When SnGeSe2 (Pmn21) is calculated with GW (G0W0 from PBEsol), the theoretical band gap is 0.79 eV. When Ge₃SeSTe (C2/c, monoclinic) is calculated with r2SCAN, the theoretical band gap is 0.00 eV.